DFT results

[a fit to the RPA's screening (on r2SCAN's bands)] HgV2O6 (space group Pbcn): inverse screening radius = 1.41 Å⁻¹
[a fit to the RPA's screening (on r2SCAN's bands)] GaRbTe2 (space group C2/c): inverse screening radius = 1.10 Å⁻¹
[a fit to the RPA's screening (on r2SCAN's bands)] Ca7Pb6La2Ge6Si3O34 (space group Pm): inverse screening radius = 1.32 Å⁻¹
[a fit to the RPA's screening (on r2SCAN's bands)] spinel Al2S4Zn: inverse screening radius = 1.30 Å⁻¹
[a fit to the RPA's screening (on r2SCAN's bands)] BiO2Rb (space group Pbcn): inverse screening radius = 1.27 Å⁻¹
[a fit to the RPA's screening (on r2SCAN's bands)] BiAuO3 (space group Pbcm): inverse screening radius = 1.33 Å⁻¹
[a fit to the RPA's screening (on r2SCAN's bands)] Be2MgSe3 (space group Cc): inverse screening radius = 1.22 Å⁻¹
[a fit to the RPA's screening (on r2SCAN's bands)] YBO3 (space group R-3c): inverse screening radius = 1.44 Å⁻¹